DFT results

B1 scandium nitride, on the lattice of HfN; GGA-PBE; average nearest-neighbor distance ⟨dNN⟩: 2.272 Å; average of the 6 shortest interatomic distances from the Sc site: 2.272 Å